DFT results

Within AM05, a neutral Ge self-interstitial in Ge6Si5C3 [Cm, no. 8] (supercell of 28 atoms) is found to have an electronic DOS in a window of about ±0.4 eV centered on the Fermi energy of 0.138 states/eV per atom.
Within SevenNet-0 (machine-learned potential), a neutral F vacancy (site 2 of 3) in TiBaF5 [C2/c, no. 15] (42-atom supercell, referenced to the pure elements) is found to have a ΔE_f of 5.50 eV.
KMgSbBr2Cl4 [C2] was studied in PET-OMat-S (machine-learned potential), where its isotropic shear modulus μ (Hill approximation) equals 5.40 GPa, its Young's modulus (Voigt–Reuss–Hill average) equals 14.37 GPa, its largest normal-mode wavenumber at the simulation cell's Brillouin-zone center equals 274.6 1/cm, its mixing enthalpy with respect to P312 KMgSbCl6 and P312 KMgSbBr6 equals -0.300 meV atom⁻¹, its polycrystalline Poisson's ratio ν (Hill average) equals 0.331 and its longitudinal acoustic velocity (polycrystalline average) equals 2.786 km/s.
Ca2Pd3Pt3Al4 [Cmmm] was studied in r²SCAN, where its cell volume per atom equals 17.7 Å³ per atom.
CrRbSe2 [R3m, no. 160] was studied in PBEsol, where its calculated largest E_g near the Fermi energy equals 0.872 eV and its calculated energy separation between the highest filled and lowest empty states equals 0.872 eV.
A neutral Al vacancy (site 2 of 5) in ordered W0.5Mo0.5Al5 [P312, no. 149] (supercell of 36 atoms) was studied in r²SCAN, where its average outward displacement of the defect's nearest neighbors equals -0.037 Å and its largest atomic shift in the host crystal equals 0.127 Å.
Within r²SCAN, a (10-10)-oriented Ti6N2O surface [P-31m, no. 162] (film 4.5 angstroms in thickness) is found to have a mean NN distance of 1.958 Å, a film thickness (nucleus to nucleus) of 2.882 Å and a minimum distance between any two atoms of 1.900 Å.
Within LDA, a (010)-oriented Zn2MgTe3 surface [Cc, no. 9] (film 6.6 angstroms in thickness) is found to have a calculated bandgap energy of 1.88 eV.
a (100)-oriented Pd8Mg surface [I4/mmm, no. 139] (film 4.1 angstroms in thickness) was studied in r²SCAN+SOC, where its WF equals 4.46 eV.
Pd2F5 [P-1, no. 2] was studied in PBEsol, where its electronic DOS in a window of about ±0.4 eV centered on the Fermi energy equals 0.498 states/eV per atom.
Within r²SCAN+rVV10, a (110)-oriented CuHf3 surface [P4/mmm, no. 123] (film 4.4 angstroms in thickness) is found to have a surface energy per unit area of 1.99 J/m^2.
Within r²SCAN, a B atom occupying a C lattice site (next to 1 Hf and 5 Ti) in Ti3Hf2C4 [C2/m, no. 12] (1 out of 12) is found to have a cell parameter a of 10.36 Å, a lattice parameter b of 3.158 Å, a c lattice constant of 7.713 Å, an average distance from the dopant site to its 6 nearest neighbors of 2.234 Å and a change in average atomic volume of 0.909 %.
Within HSE06, a neutral Zn vacancy (site 3 of 5) in AlZn7Ca2 [P-4m2, no. 115] (supercell of 30 atoms) is found to have an electronic DOS in a window of about ±0.4 eV centered on the Fermi energy of 0.420 states/eV per atom.
Within r²SCAN, a (11-20)-oriented Cu2AgSr surface [R3m, no. 160] (film 6.4 angstroms in thickness) is found to have an electronic DOS in a window of about ±0.2 eV centered on the Fermi energy of 0.364 states/eV per atom.
Within PBEsol, CuAu6V [Pmmm, no. 47] is found to have a cell parameter a of 3.996 Å, a lattice parameter b of 4.017 Å and a c lattice constant of 8.042 Å.
Within r²SCAN+D3(BJ)-ATM, Ir substituting for S (site 2 of 3) in TiS3 [P21/m] (1 in 24) is found to have an energy of substitution of 2.88 eV.